{"compound": "Ba3Ca4PbTe8", "space_group": "I4/mmm, #139", "method": "HSE06", "energy relative to the composition-weighted average of BaCaTe2 and PbCaTe2 in their P4/mmm forms [meV atom⁻¹]": 7.000}
{"compound": "BaCa4Pb3Te8", "space_group": "I4/mmm, #139", "method": "B3PW91", "remark": "doubtful: it includes the strain energy of another functional's geometry", "energy relative to the composition-weighted average of BaCaTe2 and PbCaTe2 in their P4/mmm forms [meV atom⁻¹]": 6.888}